formula & symmetry & system & theory & result \\
\hline
In3GaP2Sb2 & R3m & Ge substituting for Ga, 1 in 4 & DFT-r2SCAN & length of lattice vector a 4.350 angstrom; lattice parameter c 42.41 angstrom; average distance from the dopant site to its 4 nearest neighbors 2.630 angstrom; relative change in volume per atom 0.761 % \\
tetragonal CrPtPd₆ & P4/mmm, no. 123 & - & DFT-r2SCAN & length of lattice vector a 5.506 angstrom; lattice parameter c 3.926 angstrom \\